crystal  space group  theory  magnitude of ms(Co) with SOC [μB]
Ti3Co2Sn3  P-62m  r2SCAN  1.36